First-principles data

Crystal	Space group	Method	Result
MnCoSn$_{4}$	I4/m	r²SCAN	shear modulus 40 GPa; Young's modulus 102 GPa
α-calcium pentafluoroaluminate	-	HSE06	theoretical least direct gap 9.63 eV
GeSi7	P-43m	AMSET without the carriers' screening of phonons (r2SCAN's bands fitted to HSE06's, with spin-orbit coupling)	Seebeck coefficient with 10¹⁹ holes per cm³ at 600 K by AMSET 430 μV/K; rate at which polar phonons scatter holes in the pure crystal at 600 K 0 per ps; share of polar phonons in the pure crystal's scattering of holes at 600 K 0.00 %
RbGdSe$_{2}$	R$\bar{3}$m	Meep, on r2SCAN with the gap of HSE06	wire-grid extinction ratio at 365 nm 6.0 dB; wire-grid transmittance at 365 nm 87 %
PbGe$_{2}$O$_{6}$	P4$_{2}$/mnm	r²SCAN	formation energy -1.5 eV/atom
InSbSe	P$\bar{3}$m1	r2SCAN+rVV10	bulk modulus 25 GPa
ScVNi2Sn2	R3m	r2SCAN's bands fitted to HSE06's (with spin-orbit coupling)	band gap of the bands used, in HSE06 with spin-orbit coupling 0.58 eV
CdZn3S4	P3m1	r²SCAN	formation energy -0.9 eV/atom
chalcopyrite ZnSiSb$_{2}$	-	r2SCAN+rVV10	density 5.16 g/cm³; energy above competing phases 40 meV/atom; cohesive energy 3.02 eV/atom
K$_{2}$SrCdP$_{2}$	Pmc2$_{1}$	r²SCAN	shear modulus 20 GPa; Young's modulus 50 GPa
CsNa$_{2}$AsO$_{4}$	I$\bar{4}$2m	r²SCAN	formation energy -1.8 eV/atom
AgGa$_{2}$AsSe$_{2}$	I$\bar{4}$m2	r2SCAN's bands fitted to HSE06's (with spin-orbit coupling)	band gap of the bands used, in HSE06 with spin-orbit coupling 0.80 eV